[r2SCAN on r2SCAN+rVV10 geometries] Si0.5Ge0.5(100)-(2×1) with the dangling bond of every dimer atom saturated by one Cl, surface Ge atom (bonded to Cl and 2 Ge, and to F of the adsorbate; 2.1 Å below the adsorbate-free surface's top heavy atom) beside reacted XeF2 (split into Xe (with no bond to the surface), F (on Ge and Si) and F (on Si)), surface concentration Γ = 0.82 nm⁻² (remark: one random arrangement of the alloy; other products may be lower): ground-state partial charge on Ge from Bader analysis = 0.88 e, Bader charge on core-ionised Ge, counting the hole's positive charge = 0.77 e
[DFT (r2SCAN)] Nb4N3 [I4/mmm], vacancy-assisted Ge migration, replacing niobium, with a niobium-site vacancy as its partner: Bader charge on Ge at the saddle point = -0.58 e, Ge magnetic moment at the saddle point = 0 Bohr magnetons, transition-state relaxation volume = 5.3 Å^3, shortest Ge-Nb interatomic distance at the saddle point = 2.48 Å, shortest Ge-N interatomic distance at the saddle point = 2.67 Å
[DFT (r2SCAN)] an extra Ge atom in hydrogenated amorphous carbon (a-C:H) with 36% H, charge +1, mean over cells' lowest sites (remark: the glass is a bond-switching model; charge or spin leaves the guest in some cells): Q_B(Ge) = 0.78 e, total spin moment M_tot = 1 Bohr magnetons
[DFT (r2SCAN)] Ti3SiC2 [P63/mmc], Ge migration by the interstitial mechanism: Bader charge on Ge at the saddle point = -1.03 e, Ge magnetic moment at the saddle point = 0 Bohr magnetons, transition-state relaxation volume = 12.3 Å^3, shortest Ge-Si interatomic distance at the saddle point = 2.39 Å, shortest Ge-Ti interatomic distance at the saddle point = 2.64 Å
[DFT (r2SCAN)] titanium diboride [P6/mmm], Ge-for-Ti substitution (Ge(Ti)): net Bader charge of germanium = 0.86 e, local magnetic moment on Ge = 0 Bohr magnetons, defect relaxation volume = 2.6 Å^3, minimum Ge-B distance = 2.42 Å, minimum Ge-Ti distance = 3.01 Å
[r2SCAN on r2SCAN+rVV10 geometries] pristine p(2×2)-reconstructed Ge(100) with buckled dimers, surface Ge atom (bonded to 3 Ge, and to O of the adsorbate; 0.6 Å below the adsorbate-free surface's top heavy atom) beside intact adsorbed acetone, surface concentration Γ = 0.78 nm⁻²: ground-state partial charge on Ge from Bader analysis = 0.52 e, Bader charge on core-ionised Ge, counting the hole's positive charge = 0.31 e
[DFT (r2SCAN)] wurtzite AlN [P63mc], Ge on Al's site next to Li on Al's site, charge -1, atom: Ge with 4 N at 1.82 to 1.90 Å, part of the defect: ground-state q_Bader(Ge) = 2.02 e
[DFT (r2SCAN)] VN [P-6m2], Ge migration by the interstitial mechanism: Bader charge of Ge in the lowest-energy configuration = -0.16 e, magnetic moment of the germanium atom in the minimum-energy configuration = 0 Bohr magnetons, ground-state relaxation volume = 22.1 Å^3, nearest germanium-nitrogen separation in the lowest-energy state = 1.82 Å, nearest germanium-vanadium separation in the lowest-energy state = 2.24 Å